Calculations on AlH₂(CH₃) on the Al/Ni-terminated (110) surface of NiAl with detailed balance with unit sticking on rev-vdW-DF2 (remark: this method missed its lab check on binding energies) yield a log10 of the thermal desorption rate constant k_des in s⁻¹ at 200 °C of -4.9, a log10 of the thermal desorption rate constant k_des in s⁻¹ at 300 °C of -1.0 and a log10 of the thermal desorption rate constant k_des in s⁻¹ at 400 °C of 1.6.